First-principles data

formula, space group, system, theory, N(E) within ~0.2 eV of EF [states/eV per atom], strain energy per atom [meV/atom], uniaxial normal stress (compression negative) [GPa]
monoclinic Ti3NiSi4, "Pm, no. 6", +1.5% uniaxial strain parallel to [001], DFT-LDA, 0.534, 0.692, 0.748